* (101) face of alpha-cristobalite SiO2 carrying 4.9 hydroxyls per square nanometre as single silanols, In atom (bonded to 2 C and O, and to O of the surface) of intact adsorbed InMe2(OiPr), coverage 0.61 per nm²: HSE06 ΔSCF on r2SCAN+rVV10 geometries (remark: not checked against measurements; at best metastable, as a reacted form is lower) core-level In 3d5/2 binding-energy shift (relative to In bonded to O and 2 C in gaseous InMe2(OiPr)) -0.13 eV